Compound, Symmetry, System, Theory, Remark, Net magnetic moment [μB per atom]
BaMnIrAs2, I-4m2, "(100) surface, 5.9 Å film", r2SCAN meta-GGA, not the ground state, 0.8
Cs₂MnBr₆, "Fm3̄m, #225", -, HISS, -, 0.3
TbTlSe₂, "R3̄m, #166", -, HSE06 hybrid DFT, -, 1.5
zircon-type thulium orthovanadate, -, "(100) surface, thickness t = 3.5 Å", DFT (PBEsol), -, 0.3
UAu₂, "P6/mmm, #191", "(101̄0) surface, thickness t = 4.1 Å", DFT (PBEsol), not the ground state, 1.3
Zr4Co3Rh3Ni6, Fmmm, -, DFT (PBEsol), -, 0.2
MnRhNiAl, "F4̄3m, #216", -, DFT (PBEsol), -, 1.1
HfFe₂Ge, "Fm3̄m, #225", "(110) surface, thickness t = 12.5 Å", r2SCAN meta-GGA, "doubtful: the run may have ended in a false, metastable or unconverged electronic or spin state", 1.0
TaMn2Si, Fm-3m, "(110) surface, 6.2 Å film", HISS, -, 0.9
SmScGe, "I4/mmm, #139", "(100) surface, thickness t = 4.3 Å", DFT (PBEsol), -, 2.2
Pt₈Ni, "I4/mmm, #139", -, r2SCAN+rVV10, doubtful, 0.3
NaNiO2, Pmmn, "(100) surface, 7.0 Å film", HSE12, -, 0.5
EuCoGe₃, "I4mm, #107", "(100) surface, thickness t = 8.5 Å", DFT (PBEsol), -, 1.4
InMnF₃, "C2/m, #12", "(100) surface, thickness t = 10.8 Å", HSE06 hybrid DFT, not the ground state, 1.0
BaAgCrTe3, P21/m, "(001) surface, 9.5 Å film", DFT (PBEsol), -, 0.5
Fe₂NiTe₂, "Ibam, #72", -, r2SCAN+rVV10, -, 1.4